Ti4CoNiP2 in Pm | r²SCAN (remark: metallic, and in good metals electrons carry most of the heat) | K/μ: 1.90 | longitudinal sound velocity: 7.32 km/s | v_t: 4.07 km/s | mean acoustic wave velocity: 4.53 km/s | characteristic Debye temperature Θ: 562 K | amorphous limit of the lattice thermal conductivity: 1.5 W/(m·K)
VAuGa in P4/nmm | r²SCAN (remark: metallic, and in good metals electrons carry most of the heat) | K/μ: 3.12 | longitudinal sound velocity: 3.80 km/s | v_t: 1.80 km/s | mean acoustic wave velocity: 2.03 km/s | characteristic Debye temperature Θ: 242 K | amorphous limit of the lattice thermal conductivity: 0.66 W/(m·K)
Cs4HfSe4 in I-42m, no. 121 | r²SCAN+rVV10 | K/μ: 3.52 | longitudinal sound velocity: 2.32 km/s | v_t: 1.05 km/s | mean acoustic wave velocity: 1.19 km/s | characteristic Debye temperature Θ: 102 K | amorphous limit of the lattice thermal conductivity: 0.20 W/(m·K)
Mn(OH)Cl in Pnma, no. 62 | r²SCAN+U+rVV10 | K/μ: 2.49 | longitudinal sound velocity: 4.43 km/s | v_t: 2.27 km/s | mean acoustic wave velocity: 2.54 km/s | characteristic Debye temperature Θ: 313 K | amorphous limit of the lattice thermal conductivity: 0.86 W/(m·K)
Ca2MnPt4Ga3 in P-4m2 | r²SCAN (remark: metallic, and in good metals electrons carry most of the heat) | K/μ: 3.15 | longitudinal sound velocity: 4.05 km/s | v_t: 1.91 km/s | mean acoustic wave velocity: 2.15 km/s | characteristic Debye temperature Θ: 242 K | amorphous limit of the lattice thermal conductivity: 0.62 W/(m·K)
Zr3NiCu2 in Cmmm, no. 65 | r²SCAN (remark: metallic, and in good metals electrons carry most of the heat) | K/μ: 3.76 | longitudinal sound velocity: 4.81 km/s | v_t: 2.13 km/s | mean acoustic wave velocity: 2.40 km/s | characteristic Debye temperature Θ: 278 K | amorphous limit of the lattice thermal conductivity: 0.76 W/(m·K)
BiXeF9 in P-1, no. 2 | r²SCAN+rVV10 | K/μ: 1.77 | longitudinal sound velocity: 2.53 km/s | v_t: 1.44 km/s | mean acoustic wave velocity: 1.60 km/s | characteristic Debye temperature Θ: 193 K | amorphous limit of the lattice thermal conductivity: 0.50 W/(m·K)
paraelectric LiNbO3 in R-3c | r²SCAN | K/μ: 1.55 | longitudinal sound velocity: 8.00 km/s | v_t: 4.71 km/s | mean acoustic wave velocity: 5.22 km/s | characteristic Debye temperature Θ: 707 K | amorphous limit of the lattice thermal conductivity: 2.0 W/(m·K) [measured: LiNbO3 (R3c): longitudinal speed of sound 6.57 km/s (acoustic velocity for backward Brillouin scattering), transverse speed of sound 3600 m/s (single crystal, quasi-shear wave, about 5 deg from Z axis in Y-Z plane), Debye temperature 571 K (single crystal, from elastic constants, niobium-rich crystal, from measured elastic constants)]
La3Ga5SiO14 in P3 | r²SCAN | K/μ: 2.09 | longitudinal sound velocity: 5.22 km/s | v_t: 2.82 km/s | mean acoustic wave velocity: 3.15 km/s | characteristic Debye temperature Θ: 401 K | amorphous limit of the lattice thermal conductivity: 1.1 W/(m·K)
ErCu4Ag in F-43m, no. 216 | r²SCAN (remark: metallic, and in good metals electrons carry most of the heat) | K/μ: 2.79 | longitudinal sound velocity: 4.26 km/s | v_t: 2.10 km/s | mean acoustic wave velocity: 2.35 km/s | characteristic Debye temperature Θ: 287 K | amorphous limit of the lattice thermal conductivity: 0.79 W/(m·K)
Ba2Sr3Mg4 in P-3m1 | r²SCAN (remark: metallic, and in good metals electrons carry most of the heat) | K/μ: 2.09 | longitudinal sound velocity: 3.10 km/s | v_t: 1.67 km/s | mean acoustic wave velocity: 1.87 km/s | characteristic Debye temperature Θ: 161 K | amorphous limit of the lattice thermal conductivity: 0.30 W/(m·K)
Ba6Bi2SbP in P21/c | r²SCAN+rVV10 | K/μ: 2.54 | longitudinal sound velocity: 2.78 km/s | v_t: 1.41 km/s | mean acoustic wave velocity: 1.59 km/s | characteristic Debye temperature Θ: 132 K | amorphous limit of the lattice thermal conductivity: 0.24 W/(m·K)